{"compound": "monoclinic niobium ditelluride", "system": "neutral Te monovacancy (V(Te)), under tellurium-rich conditions", "method": "r2SCAN+rVV10", "defect formation energy [eV]": 2.21}
{"compound": "La2AlCrO6", "space_group": "P21/c", "system": "neutral O vacancy, O-rich", "method": "DFT-r2SCAN", "defect formation energy [eV]": 5.50}